1. amorphous InGaZnO4 cooled from the melt at 270 K/ps, In atom (with a share of the trapped electrons; neighbours O at 2.15, 2.20, 2.20, 2.21 and 2.56 Å; nearest metal In at 2.80 Å; 4.25 Å from the defect) at interstitial H (charge -1; as a hydroxyl; nearest metals Ga at 2.3 Å, Ga at 2.8 Å, In at 3.3 Å, In at 3.3 Å and In at 3.6 Å): r²SCAN ΔSCF (remark: not checked against measurements; a learned potential made the glass; metals trap two of the electrons, and in HSE06 such forms are almost never as stable as charge +1; without the cell's charged background, about 0.2 eV higher per unit of positive charge) In 3d core-level binding energy shift relative to the In average in the defect-free film -0.33 eV
2. Σ = 17 [1-10] symmetrical tilt boundary on the (334) plane of b.c.c. Fe: DFT (r2SCAN) (remark: not checked against measurements) bulk cleavage energy on the grain boundary planes 5.39 J m-2
3. an isolated pair of neutral Ga and Sn atoms, lowest electronic state found, relative to the separate atoms: scalar-relativistic LDA (remark: not checked against measurements) interaction potential at an internuclear distance of 2.2 Å -1.881 eV, interaction potential at an internuclear distance of 2.4 Å -2.557 eV
4. gas-phase ion-pair formation e⁻ + AlH2(NEtMe2) → AlH2⁻ + NEtMe2⁺ + e⁻: CCSD(T)//ωB97X-D3(BJ) (remark: not checked against measurements) thermodynamic threshold energy at 0 K 7.80 eV